Computed values

Formula, Space group, Case, Theory, Remark, Result
magnesium hafnium indium nitride (MgHf4InN2), "P-6m2, no. 187", on the lattice of MgTi4InN2, hybrid DFT (HSE06), -, theoretical E_g 0.00 eV
hafnium tin oxide (HfSnO4), "I41/amd, no. 141", -, hybrid DFT (HSE06), -, theoretical E_g 4.20 eV
Sc4ZnCd3Sn4 intermetallic, "Imm2, no. 44", -, DFT (r2SCAN), doubtful: it relaxed to a cell whose proportions differ from the given one's by over 8%, bulk modulus K 66 GPa
barium gallium silicide (BaGa4Si3), "P4/mmm, no. 123", -, PET-OMat-S (machine-learned potential), -, average volume per atom 21.0 Å3/atom
ZnIn3PTe2Se2, "P1, no. 1", -, hybrid DFT (HSE06), -, highest Γ-point phonon frequency of the simulation cell 325.9 cm-1; ΔH_mix relative to ZnIn3PTe4 (P1) and ZnIn3PSe4 (P1) 6.324 meV atom⁻¹
zirconium indium antimonide (ZrInSb2), "Amm2, no. 38", -, DFT-PBEsol, -, bulk modulus K 80 GPa
CuHg2GaTe3S, "Cm, no. 8", -, hybrid DFT (HSE06), -, average volume per atom 28.8 Å3/atom
Ba2SrSiCl2, "Immm, no. 71", -, DFT (LDA), -, average volume per atom 30.8 Å3/atom